DFT results

orthorhombic SrPbO2 (Pmc2_1) was studied in HSE06, where its mh* (harmonic average over directions) equals 0.382 mₑ.